the TlCdSbCl6 (11-20) surface (space group P312, #149) (slab thickness = 3.4 Å) was studied in PBEsol, where its E_vac − E_CBM equals 4.25 eV.
Within BLYP+D3(BJ), Rb2MgZnAu2Te4 (space group C222, #21) (remark: doubtful: it includes the strain energy of another functional's geometry) is found to have an alloy formation enthalpy from the Cmme parent compounds RbMgAuTe2 and RbZnAuTe2 of -2.946 meV/atom.
A neutral yttrium-on-gallium antisite defect (YGa) (site 1 of 3) in MgY4Ga3 (space group P4/mmm, #123) (vs. pure elements, 32 atoms/cell) was studied in r²SCAN+D3(BJ), where its formation energy E_f equals 2.56 eV.
Within PBEsol, the Mg2Y2Cu (100) surface (space group Ibam, #72) (slab thickness = 6.4 Å) is found to have a mean density of states in a window of roughly ±0.2 eV centred on E_F of 0.863 states/eV per atom.